DFT results

According to optB86b-vdW, a 5-layer stack of MoS2 in AbA BcB CbC BcB CbC stacking (registry given bottom first, anions in caps) (remark: not checked against measurements) has a lattice parameter fixed to that of the isolated monolayer of 3.161 angstrom, a per-interface interlayer cohesive energy of 25.31 meV/Å², a dipole potential step (upper vacuum relative to lower vacuum) of -58.2 mV and an out-of-plane polarization P_2D (positive upward) of -0.515 pC/m. At the LDA level, a 4-layer stack of WS2 in AbA CaC AcA CbC stacking (sites lettered from the bottom, anions in capitals) (remark: not checked against measurements) shows a lattice parameter fixed to that of the isolated monolayer of 3.131 angstrom, a dipole potential step (upper vacuum relative to lower vacuum) of 0.0 mV and an out-of-plane polarization P_2D (positive upward) of 0.000 pC/m.